| compound | case | method | remark | mixing energy relative to isostructural GeSe and GeS sheets [meV atom⁻¹] |
|---|---|---|---|---|
| Ge4Se3S | sheet | DFT (PBEsol) | - | 4.204 |
| Ge2SeS | sheet | MS2 | doubtful: it includes the strain energy of another functional's geometry | 7.520 |